Simulation summary

Q: What does RPA, on RPBE's structures give for the (103) surface of FeCo2 (space group I4/mmm) (sites: 1)?
A: The E_ads^RPA(H2O) is -0.43 eV, the E_ads^RPA(NH3) is -0.76 eV and the random-phase approximation (RPA) relative adsorption energy ΔEad(H2O) − ΔEad(NH3) is 0.33 eV.

Task: estimate the the study of adsorption in the RPA (on RPBE's orbitals and r²SCAN's structures) result for the (110) β-NiGa surface (sites: 1).
Answer: E_ads^RPA(H2O) -0.19 eV, E_ads^RPA(NH3) -0.30 eV and random-phase approximation (RPA) relative adsorption energy ΔEad(H2O) − ΔEad(NH3) 0.11 eV

Task: estimate the the study of adsorption in the RPA (on RPBE's orbitals and r²SCAN+rVV10's structures) result for the (10-10) facet of CsCdBr3 (cesium cadmium tribromide) (space group P63/mmc) (sites: 1).
Answer: E_ads^RPA(H2O) -0.39 eV

Q: What does the study of adsorption in the RPA (on RPBE's orbitals and r²SCAN's structures) give for the (111) surface of L12 Cu3Au (space group Pm-3m) (sites: 1)?
A: The E_ads^RPA(H2O) is -0.25 eV, the E_ads^RPA(NH3) is -0.49 eV and the random-phase approximation (RPA) relative adsorption energy ΔEad(H2O) − ΔEad(NH3) is 0.24 eV.

Task: estimate the the study of adsorption in the RPA (on RPBE's orbitals and r²SCAN+rVV10's structures) result for the (010) LiMgInO3 surface (space group Imm2) (sites: 1).
Answer: E_ads^RPA(H2O) -0.61 eV